formula	system	functional	remark	occupied Kohn-Sham level of H relative to the CBM, charge state -1 [eV]
H interstitial in amorphous In-Sc-O (In:Sc = 5:1)	site-averaged value	DD-PBE0	a learned potential made the glass; leaves out levels buried in the valence band, so may be too shallow	-2.68